HSE06 predicts that S on C's site next to interstitial O in 4H-SiC in P63mc (4H polytype, charge +1, spin 1/2, on the quasi-cubic site of C, about C1 symmetry, nucleus: Si with 4 C at 1.80 to 1.89 Å, 1.8 Å from the atom with the most spin) (remark: this charge is never the stable one; the isotropic part lacks core polarization) has a smallest-magnitude principal value of the ²⁹Si hyperfine tensor of 26.0 MHz, a median-magnitude eigenvalue of A(²⁹Si) of 30.5 MHz and a ²⁹Si HF tensor principal value Aii (largest in magnitude) of 32.5 MHz.